Computed values

HSE06 run on orthorhombic In2GaAlN4 in No. 38, under uniaxial strain of -1% in the [100] direction finished: calculated band gap = 1.86 eV
HSE06 run on trigonal PbGe3C2 in No. 156, -1.5% (11-20) biaxial strain finished: calculated band gap = 0.00 eV